We ran r²SCAN+rVV10 on a 2-atom Pt cluster on bare WC(0001), ending in W (lowest form found, unreacted with the surface) (remark: this method missed its lab check) and found that its binding energy per atom against isolated adatoms (positive if bound) is 0.02 eV, its energy to detach one atom as an isolated adatom is 0.05 eV, its energy per atom relative to the bulk metal is -0.61 eV and its binding energy per atom against free atoms (positive if bound) is 6.72 eV.
We ran r²SCAN+rVV10 on a 3-atom Ta cluster on Ru(0001), with a full layer of H in fcc hollows (most stable structure found, including reactions with the surface) (remark: this method missed its lab check; it reacts with the surface, and a lower structure may well be missing) and found that its binding energy per atom against isolated adatoms (positive if bound) is 1.13 eV, its energy per atom relative to the bulk metal is 0.52 eV and its binding energy per atom against free atoms (positive if bound) is 7.79 eV.
We ran r²SCAN+rVV10 on 2-atom Cu cluster on α-SiO2(101) (cristobalite) with a surface F density of 4.9 nm⁻² (most favorable adsorption geometry found, cluster unreacted with the surface) (remark: this method missed its lab check) and found that its binding energy per atom against isolated adatoms (positive if bound) is 1.23 eV, its energy to detach one atom as an isolated adatom is 2.47 eV, its energy per atom relative to the bulk metal is 2.67 eV and its binding energy per atom against free atoms (positive if bound) is 1.46 eV.
When a 2-atom In cluster on bare α-Al2O3(0001) (lowest form found, unreacted with the surface) is calculated with rev-vdW-DF2 (remark: the same calculation in r2SCAN+rVV10 missed its lab check), the binding energy per atom against isolated adatoms (positive if bound) is 0.35 eV, the energy to detach one atom as an isolated adatom is 0.71 eV and the binding energy per atom against free atoms (positive if bound) is 1.94 eV.
When Ir_3/Si(100)-(2×1) with each dimer capped by one OH and one H, all OH groups lying along one side of the row (most stable structure found, including reactions with the surface) is calculated with rev-vdW-DF2 (remark: the same calculation in r2SCAN+rVV10 missed its lab check; an atom lies within the surface; it reacts with the surface, and a lower structure may well be missing), the binding energy per atom against isolated adatoms (positive if bound) is 0.83 eV, the energy per atom relative to the bulk metal is 0.71 eV and the binding energy per atom against free atoms (positive if bound) is 7.00 eV.
When an adsorbed tungsten cluster of 2 atoms on clean distorted cubic TaN(100) (most favorable adsorption geometry found, cluster unreacted with the surface) is calculated with r²SCAN+rVV10 (remark: this method missed its lab check; rests on an intact structure that is metastable against reacting with the surface; the slab's magnetism may be an artefact; a soft, vacancy-free slab, unlike the real crystal), the binding energy per atom against isolated adatoms (positive if bound) is 0.98 eV, the energy to detach one atom as an isolated adatom is 1.96 eV, the energy per atom relative to the bulk metal is 3.17 eV and the binding energy per atom against free atoms (positive if bound) is 5.18 eV.
We ran RPBE on an adsorbed antimony cluster of 5 atoms on the clean Ti-terminated TiN(111) surface (most favorable adsorption geometry found, cluster unreacted with the surface) (remark: the same calculation in r2SCAN+rVV10 missed its lab check; a larger cell may hold a lower, longer shape; the program warned about an electronic state; the slab's magnetism may be an artefact) and found that its binding energy per atom against isolated adatoms (positive if bound) is -0.07 eV and its energy to detach one atom as an isolated adatom is -0.46 eV.
When a 6-atom Mo cluster on monolayer MoS2 (lowest form found, unreacted with the surface) is calculated with rev-vdW-DF2 (remark: the same calculation in r2SCAN+rVV10 missed its lab check), the binding energy per atom against isolated adatoms (positive if bound) is 2.64 eV, the energy per atom relative to the bulk metal is 2.42 eV, the binding energy per atom against free atoms (positive if bound) is 4.34 eV and the energy to split into adsorbed clusters of 3 and 3 atoms is 5.20 eV.
We ran HSE06+D3(BJ)//r²SCAN+rVV10 on Al 2-mer on clean Ge(100) reconstructed p(2×2) with buckled dimers (most favorable adsorption geometry found, cluster unreacted with the surface) (remark: the same calculation in r2SCAN+rVV10 missed its lab check; may include a change of the surface itself) and found that its binding energy per atom against isolated adatoms (positive if bound) is 0.69 eV, its energy to detach one atom as an isolated adatom is 1.37 eV and its binding energy per atom against free atoms (positive if bound) is 3.54 eV.
We ran rev-vdW-DF2 on a 6-atom molybdenum nucleus on the surface of monolayer WS2 (most favorable adsorption geometry found, cluster unreacted with the surface) (remark: the same calculation in r2SCAN+rVV10 missed its lab check) and found that its binding energy per atom against isolated adatoms (positive if bound) is 3.22 eV, its energy per atom relative to the bulk metal is 2.53 eV, its binding energy per atom against free atoms (positive if bound) is 4.23 eV, its energy to split into adsorbed clusters of 4 and 2 atoms is 4.94 eV and its energy to split into adsorbed clusters of 3 and 3 atoms is 5.83 eV.
We ran r²SCAN+rVV10 on cluster of 6 Al atoms on Pt(111) (most favorable adsorption geometry found, cluster unreacted with the surface) (remark: this method missed its lab check; rests on an intact structure that is metastable against reacting with the surface; the program warned about an electronic state) and found that its binding energy per atom against isolated adatoms (positive if bound) is -0.17 eV, its energy to detach one atom as an isolated adatom is -0.29 eV, its energy per atom relative to the bulk metal is -1.37 eV, its binding energy per atom against free atoms (positive if bound) is 5.11 eV and its energy to split into adsorbed clusters of 3 and 3 atoms is -0.45 eV.
When W2 cluster adsorbed on clean MgO(100) (most favorable adsorption geometry found, cluster unreacted with the surface) is calculated with GGA-PBEsol (remark: the same calculation in r2SCAN+rVV10 missed its lab check), the binding energy per atom against isolated adatoms (positive if bound) is 2.33 eV, the energy to detach one atom as an isolated adatom is 4.65 eV, the energy per atom relative to the bulk metal is 5.17 eV and the binding energy per atom against free atoms (positive if bound) is 3.97 eV.
We ran GGA-PBEsol on Cu_4 cluster on the clean m-HfO2(-111) surface (most favorable adsorption geometry found, cluster unreacted with the surface) (remark: the same calculation in r2SCAN+rVV10 missed its lab check) and found that its binding energy per atom against isolated adatoms (positive if bound) is 1.18 eV, its energy to detach one atom as an isolated adatom is 1.81 eV, its energy per atom relative to the bulk metal is 1.43 eV, its binding energy per atom against free atoms (positive if bound) is 2.64 eV and its energy to split into adsorbed clusters of 2 and 2 atoms is 0.87 eV.
When cluster of 5 Cu atoms on Rh(111) (most favorable adsorption geometry found, cluster unreacted with the surface) is calculated with GGA-PBEsol (remark: the same calculation in r2SCAN+rVV10 missed its lab check), the binding energy per atom against isolated adatoms (positive if bound) is 0.38 eV, the energy to detach one atom as an isolated adatom is 0.58 eV, the energy per atom relative to the bulk metal is 0.27 eV, the binding energy per atom against free atoms (positive if bound) is 3.80 eV and the energy to split into adsorbed clusters of 3 and 2 atoms is 0.81 eV.
When Sn2 cluster adsorbed on clean AlN(10-10) (most favorable adsorption geometry found, cluster unreacted with the surface) is calculated with GGA-PBEsol (remark: the same calculation in r2SCAN+rVV10 missed its lab check), the binding energy per atom against isolated adatoms (positive if bound) is 0.24 eV and the energy to detach one atom as an isolated adatom is 0.47 eV.
We ran GGA-PBEsol on Ti2 cluster adsorbed on clean GaAs(110) (most stable structure found, including reactions with the surface) (remark: the same calculation in r2SCAN+rVV10 missed its lab check; it reacts with the surface, and a lower structure may well be missing) and found that its binding energy per atom against isolated adatoms (positive if bound) is 0.64 eV, its energy per atom relative to the bulk metal is 0.74 eV and its binding energy per atom against free atoms (positive if bound) is 5.08 eV.